Calculated properties

[GGA-PBEsol] Ti2N2O(110) slab (space group Cmc21, #36), 15.4 Å film: valence band maximum below the vacuum level = 4.7 eV
[GGA-PBEsol] HfTiO4(001) slab (space group P2/c, #13), 10.2 Å film: valence band maximum below the vacuum level = 6.8 eV
[r2SCAN+D3(BJ)] Ca2PI(11-20) slab (space group R-3m, #166), 17.2 Å film: valence band maximum below the vacuum level = 4.0 eV
[DFT-LDA] InAlSb2(11-20) slab (space group R3m, #160), 4.5 Å film: valence band maximum below the vacuum level = 5.2 eV
[GGA-PBEsol] monoclinic As2Te3(100) slab, 20.9 Å film: valence band maximum below the vacuum level = 4.9 eV
[HSE06@PBE] MgCd2SeTe2(11-20) slab (space group P3m1, #156), 4.5 Å film: valence band maximum below the vacuum level = 6.2 eV
[HSE06@PBE] Ga2AlP3(100) slab (space group I-4m2, #119), 7.7 Å film: valence band maximum below the vacuum level = 6.0 eV
[HSE06@PBE] wurtzite GaAs (space group P63mc), (11-20) surface, 6.0 Å film: valence band maximum below the vacuum level = 5.7 eV [experimental value: GaAs (F-43m): ionisation energy 5.5 eV (photoemission threshold)]